Computed values

With LDA+U, we obtain for monoclinic BaCuSnF6 [C2, no. 5] a max. atomic spin moment ms of 0.777 μB.
Calculations on tetragonal MoGaOF2 [P4/mmm, no. 123] with r²SCAN (remark: doubtful) yield a max. atomic spin moment ms of 1.001 μB.
With GGA-PBEsol, we obtain for rhombohedral Fe3N8 [R-3m, no. 166] (↑↑↓ spin order) a max. atomic spin moment ms of 0.952 μB, a total energy with respect to the ferromagnetically initialised state of 51.93 meV per Fe atom, a density of electronic states g(E) within roughly 0.4 eV on either side of the Fermi level of 0.790 states/eV per atom and a near-EF spin polarization of -20.33 %.
Calculations on trigonal TiNb3S4Se4 [P3m1, no. 156] (pressure: 3 GPa) with HISS yield a max. atomic spin moment ms of 0.637 μB.
Calculations on monoclinic CuAgBiF8 [Cm, no. 8] (-2.25% [100] uniaxial strain, lateral dimensions fixed) with HSE yield a max. atomic spin moment ms of 0.810 μB.
Calculations on orthorhombic LiMnPO [Pmma, no. 51] with GGA-PBEsol yield a max. atomic spin moment ms of 2.411 μB.
Calculations on trigonal Ag2ReF6 [P-3m1, no. 164] with AM05 yield a max. atomic spin moment ms of 2.312 μB.
With PBEsol+U, we obtain for monoclinic BaAuNiF6 [C2, no. 5] a max. atomic spin moment ms of 1.771 μB.